MoF3 (R-3c): theory against experiment

Lattice constant a: calculated: PBEsol 5.341 Å | lab: 5.208 Å (VF3 type); 5.212 Å
Density: calculated: HSE06 4.04 g/cm³; r2SCAN 4.47 g/cm³; r2SCAN+U+rVV10 4.69 g/cm³; PBE 3.98 g/cm³; r2SCAN+rVV10 4.72 g/cm³; PBEsol 4.307 g/cm³; r2SCAN+U 4.48 g/cm³; r2SCANh 4.48 g/cm³ | lab: 4.64 g/cm³ (hexagonal, 298 K); 4.5 g/cm³ (VF3 type, rhombohedral, powder, X-ray)
Néel temperature: calculated: r2SCAN+U 42 K | lab: 185 K (NMR)